{"compound": "lead iron tin oxide PbFe₂SnO₆", "space_group": "R3", "method": "DFT-PBEsol", "remark": "doubtful", "hole mass (harmonic mean over directions) [m_e]": 1.832}
{"compound": "cadmium zinc sulfide Cd₅ZnS₆", "space_group": "R3", "system": "(0001) in-plane biaxial strain of -1%", "method": "DFT-PBEsol", "hole mass (harmonic mean over directions) [m_e]": 0.340, "energy relative to the unstrained cell [meV/atom]": 1.793, "mean in-plane stress, positive in tension [GPa]": -1.040}
{"compound": "BaSrHfTiO6", "space_group": "P4/nmm", "method": "DFT-PBEsol", "remark": "doubtful", "hole mass (harmonic mean over directions) [m_e]": 1.288}
{"compound": "Zn6SSe3Te2", "space_group": "P3m1", "system": "at 4.5 GPa", "method": "GLLB-SC", "hole mass (harmonic mean over directions) [m_e]": 0.285}
{"compound": "Ge3Si11", "space_group": "R3m", "method": "GFN1-xTB (tight binding)", "hole mass (harmonic mean over directions) [m_e]": 0.235, "shear modulus (Hill average) [GPa]": 43.85, "Young's modulus (Hill average) [GPa]": 111.5, "elastic constant C11 [GPa]": 146.5, "elastic constant C12 [GPa]": 52.67}
{"compound": "Pb₆S₅Se", "space_group": "P2/m", "method": "DFT-PBEsol", "remark": "doubtful: the gap is so narrow that the bands may be inverted", "hole mass (harmonic mean over directions) [m_e]": 0.108}
{"compound": "sodium gold rhenium oxide NaAuRe₂O₈", "space_group": "I-4", "method": "DFT-PBEsol", "remark": "doubtful", "hole mass (harmonic mean over directions) [m_e]": 3.966}
{"compound": "potassium zinc selenide K₆ZnSe₄", "space_group": "P6₃mc", "system": "(0001) in-plane biaxial strain of -0.75%", "method": "DFT-r2SCAN", "hole mass (harmonic mean over directions) [m_e]": 1.240, "energy relative to the unstrained cell [meV/atom]": 0.504, "mean in-plane stress, positive in tension [GPa]": -0.296}
{"compound": "CdLi₂Se₄Si", "space_group": "I-4", "method": "DFT-PBEsol", "hole mass (harmonic mean over directions) [m_e]": 0.910}
{"compound": "ordered Ge₀.₁₈₇₅Si₀.₈₁₂₅", "space_group": "Cm", "system": "-1% [100] uniaxial strain", "method": "AM05", "hole mass (harmonic mean over directions) [m_e]": 0.190}
{"compound": "gallium aluminum oxide GaAlO₃", "space_group": "R3", "system": "(0001) in-plane biaxial strain of +2.25%", "method": "DFT-PBE", "remark": "doubtful", "hole mass (harmonic mean over directions) [m_e]": 1.558}
{"compound": "α-quartz germanium(IV) oxide", "space_group": "P3₂21", "method": "TASK", "remark": "doubtful", "hole mass (harmonic mean over directions) [m_e]": 4.139}
{"compound": "W4Se7Te", "space_group": "Cm", "system": "-1.2% biaxial strain in the (100) plane", "method": "PBE+D3(BJ)", "hole mass (harmonic mean over directions) [m_e]": 0.994, "energy relative to the unstrained cell [meV/atom]": 4.268, "mean in-plane stress, positive in tension [GPa]": -2.775}
{"compound": "Al₃As₄Ga₃P₂", "space_group": "P3m1", "system": "+2.25% shear, axes [1-100] and [0001]", "method": "DFT-PBEsol", "hole mass (harmonic mean over directions) [m_e]": 0.194, "energy relative to the unstrained cell [meV/atom]": 1.187, "shear stress [GPa]": 0.770}
{"compound": "HfPtS2Se2", "space_group": "Imm2", "method": "DFT-PBE", "remark": "doubtful", "hole mass (harmonic mean over directions) [m_e]": 1.265}
{"compound": "lanthanum yttrium aluminum oxide LaYAl₂O₆", "space_group": "I-42m", "method": "r²SCAN+D3(BJ)", "remark": "doubtful", "hole mass (harmonic mean over directions) [m_e]": 1.120}
{"compound": "potassium hexabromoselenate(IV)", "space_group": "Fm-3m", "system": "-0.5% [110] uniaxial strain", "method": "DFT (LDA)", "remark": "doubtful", "hole mass (harmonic mean over directions) [m_e]": 0.873}
{"compound": "lanthanum yttrium scandium oxide La₂YScO₆", "space_group": "Amm2", "system": "under 5 GPa", "method": "DFT-PBEsol", "remark": "doubtful", "hole mass (harmonic mean over directions) [m_e]": 1.193}
{"compound": "ordered Hf₀.₅Zr₀.₅O₂", "space_group": "Pc", "method": "DFT-PBEsol", "hole mass (harmonic mean over directions) [m_e]": 1.805}
{"compound": "gallium aluminum arsenide GaAl₂As₃", "space_group": "P3m1", "method": "DFT (LDA)", "hole mass (harmonic mean over directions) [m_e]": 0.195}
{"compound": "lanthanum scandium oxide La₃ScO₆", "space_group": "Cm", "method": "DFT-PBE", "remark": "doubtful", "hole mass (harmonic mean over directions) [m_e]": 2.041}
{"compound": "rhombohedral BiFeO3", "space_group": "R3c", "system": "+2.25% biaxial strain in the (0001) plane", "method": "DFT-PBEsol", "hole mass (harmonic mean over directions) [m_e]": 3.931, "largest spin moment on one atom [μB]": 3.640, "energy relative to the unstrained cell [meV/atom]": 10.91, "mean in-plane stress, positive in tension [GPa]": 6.548, "measured": "unstrained BiFeO3 (R3c): ordered moment = 3.8 μB (for Fe, approximate)"}
{"compound": "chromic anhydride", "space_group": "Ama2", "system": "(001) in-plane biaxial strain of -1.2%", "method": "DFT-PBE", "remark": "doubtful", "hole mass (harmonic mean over directions) [m_e]": 2.572}
{"compound": "Hf3ZrO8", "space_group": "P-4m2", "system": "+1.6% biaxial strain in the (110) plane", "method": "DFT-PBE", "hole mass (harmonic mean over directions) [m_e]": 1.228}